DFT results

* pristine (101) facet of anatase TiO2, N atom (in C2H6N; bonded to 2 C, and to Ti of the surface) of the adsorbed product of the step Hf(NMe2)4 → Hf(NMe2)3* + NMe2*, adsorption density 0.86 nm⁻²: r²SCAN ΔSCF on r²SCAN+rVV10 geometries (remark: not checked against measurements; the product may have lower forms) ΔEB(N 1s) vs. N bonded to 2 C and 1 Hf in Hf(NMe2)4(g) -0.10 eV, initial-state N 1s binding energy shift (vs. N bound to 2 C and Hf in gaseous TDMAH) 1.56 eV, N 1s BE shift, final-state part (ref. N bonded to 2 C and Hf in TDMAH gas) -1.66 eV
* tetragonal (P42/nmc) Hf0.5Zr0.5O2 co-doped with Gd on 12.5% and Ce on 6.25% of the cation sites, with compensating vacancies on 3.12% of the O sites, no applied stress, one SQS realization with cell contents Hf13Zr13Gd4Ce2O62: HSE06 (remark: not checked against measurements; the tetragonal cell is distorted, and is tetragonal only on average; nearer to cubic than to tetragonal) orientationally averaged ε∞ 4.56
* Si(100)-(2×1):H with one H per dimer atom, reaction PH3 → PH2* + H* (opening one of the surface's Si-Si bonds), slab cell with a surface area of 1.18 nm²: r²SCAN+rVV10 interatomic distance across the newly formed P–Si bond in the relaxed product 2.28 Å, interatomic distance across the newly formed H–Si bond in the relaxed product 1.49 Å
* hydroxylated (-111)-oriented monoclinic HfO2 surface with 2.3 × 10¹⁴ terminal and 2.3 × 10¹⁴ bridging OH per cm², band of the rock of CH3 bonded to C (mixed with the C-C stretch of CH3 bonded to C; the lower in wavenumber of 2 such; one mode per cell) at the reacting site after the step OH* + EtSH → SEt* + H2O, A_cell = 1.3 nm²: r²SCAN+rVV10 (remark: the product may have lower forms) contrib. of named motion to band 49 %
* fcc Cu(111) / W-terminated W5Si3-type W5Si3(110) junction, bottom-to-top order, commensurate at 12:2 surface unit cells, ≤1.8% strain, close-packed directions aligned: r²SCAN (remark: an idealized interface; a lower structure may exist) net Bader charge per unit area of the lower Cu -2.8 e/nm², net Bader charge per unit area of the upper W5Si3 2.8 e/nm²
* monolayer of NbOCl2 isostructural with NbOI2, +4% in-plane biaxial strain, coherent polarization reversal, lattice parameters held fixed: r²SCAN (remark: not checked against measurements) switching barrier 204.93 meV per 8-atom cell
* 1,3-dimethylimidazol-2-ylidene adsorbed on dried amorphous SiO2, with strained, exposed Si and 1.4 free OH per nm², molecularly adsorbed at 0.69 per nm²: r²SCAN+rVV10 (remark: one small patch, and a learned potential made the glass; the surface is metastable, as it has a lower form) d_min(C_ads-Si_surf) 1.91 Å, largest change in C-N bond length on adsorption -0.017 Å
* β-Ga2O3 (space group C2/m) doped with 3.2×10²¹ cm⁻³ B (8.33% substitution on the Ga sublattice), dopants: neutral and periodic, site neighbors: 4 O, lattice: undoped r2SCAN, SOC: off: HSE06 on r²SCAN geometries (remark: not checked against measurements) rms electron–defect scattering matrix element of the dopant multiplied by supercell volume Ω, for q = 0.87 Å⁻¹ at 1.74 eV from the conduction band edge 58 eV Å³